DFT results

At the evGW0@r2SCAN level, Ca3 Mg1 Te4 (space group P-43m, no. 215) shows a calculated band gap of 4.27 eV.
According to r2SCANh, Rb2SrMgSb2 (space group P-4m2) (on the lattice of Rb2CaMgSb2) has a calculated band gap of 2.01 eV.
According to PET-OMat-S (machine-learned potential), Cd1 Pb1 Se4 Sn2 (space group C2/m, no. 12) (+3% biaxial strain in the (010) plane) has an E_strained − E_unstrained of 9.947 meV per atom and a half-trace of the in-plane stress tensor (compression negative) of 1.884 GPa.
At the PET-MAD-S 1.6 (machine-learned potential) level, ordered Sn2.5Ge0.5C2 (space group Imm2, no. 44) shows an average volume per atom of 17.9 Å^3/atom.
According to LDA (VWN), Hf1 Pt2 (space group I4/mmm, no. 139) has a calculated band gap of 0.00 eV.
According to PET-OMat-S (machine-learned potential), Ta3Co (space group P4/mmm) has a lowest optical-branch frequency at the BZ center (negative for an imaginary mode) of 94.06 cm-1.
At the r2SCAN level, Li1 N1 Se1 Th1 (space group R-3m, no. 166) shows a heat of formation of -1.91 eV atom⁻¹.
At the HSE06 level, Co1 Ni1 Si2 Zr1 (space group I-4m2, no. 119) (+2% uniaxial strain along [001]) shows an average volume per atom of 13.8 Å^3/atom.
According to HSE06, As1 N2 Si1 Ti4 (space group P-6m2, no. 187) (on the lattice of Ti4AuSiN2) has a calculated band gap of 0.00 eV.
According to SevenNet-0 (machine-learned potential), O8 P2 Pb1 Zr1 (space group P-3m1, no. 164) has an isotropic shear modulus μ (Hill approximation) of 15.52 GPa, a Young's modulus (Voigt–Reuss–Hill average) of 43.42 GPa, a C11 of 125.6 GPa, a C12 of 111.7 GPa, a C13 of 37.50 GPa and a C33 of 79.76 GPa.
At the PET-OMAD-S (machine-learned potential) level, PbAgBi (space group P63mc) shows an isotropic shear modulus μ (Hill approximation) of 10.38 GPa, a Young's modulus (Voigt–Reuss–Hill average) of 29.02 GPa, a C11 of 63.94 GPa, a C12 of 51.09 GPa, a C13 of 40.20 GPa and a C33 of 47.77 GPa.
At the r2SCAN+rVV10 level, F8 O1 W2 (space group C2/m, no. 12) shows a calculated band gap of 0.18 eV.
At the PET-OMat-S (machine-learned potential) level, Au1 Zn1 Zr2 (space group P4/mmm, no. 123) shows an isotropic shear modulus μ (Hill approximation) of 34.92 GPa, a Young's modulus (Voigt–Reuss–Hill average) of 94.92 GPa, a C11 of 129.3 GPa, a C12 of 97.44 GPa, a C13 of 103.2 GPa and a C33 of 150.0 GPa.
According to r2SCANh, Gd1 O4 Sb1 (space group P2/c, no. 13) has a magnetic moment of 1.17 μB/atom.
At the AM05 level, Ba3 Mg1 O1 (space group Pm-3m, no. 221) shows a lowest optical-branch frequency at the BZ center (negative for an imaginary mode) of 51.28 cm-1.
At the r2SCAN level, Hf1 N2 O4 Ti1 Y2 (space group C2, no. 5) shows a low-frequency dielectric constant of 43.0.
According to PET-OMat-S (machine-learned potential), Au2 Ru1 Zr1 (space group P4/mmm, no. 123) has a heat of formation of -0.40 eV atom⁻¹.
At the r2SCAN+rVV10 level, O4 S4 Si1 Sn6 (space group F-43m, no. 216) shows a highest zone-center phonon frequency of the computed cell of 786.5 cm-1.
At the r2SCAN level, Co1 Ni2 Sc3 (space group P4/mmm, no. 123) (remark: doubtful) shows an average volume per atom of 15.6 Å^3/atom.
According to HSE06, Hf1 Mo2 Si2 Zr1 (space group I4mm, no. 107) (remark: without LO-TO splitting) has a highest phonon wavenumber at q = 0 (without LO–TO splitting) of 366 cm-1.
At the PBEsol level, ordered Sn0.25Ge0.125Si0.625 (space group R3m, no. 160) shows an average volume per atom of 23.6 Å^3/atom.
At the PET-OMat-S+D3(BJ) (machine-learned potential) level, zinc blende ZnTe (+3% shear strain between [001] and [110]) shows an E_strained − E_unstrained of 2.183 meV per atom and a τ_shear of 0.850 GPa.
At the PBEsol+SOC level, B3 In2 P5 (space group Imm2, no. 44) (on the lattice of Ga2B3P5) shows a N(E) within ~0.2 eV of EF of 0.058 states/eV per atom.
At the PBEsol+SOC level, Al1 Ni2 (space group Fd-3m, no. 227) (on the lattice of Ni2In) shows a N(E) within ~0.2 eV of EF of 1.346 states/eV per atom and a max. atomic spin moment ms of 0.000 μB.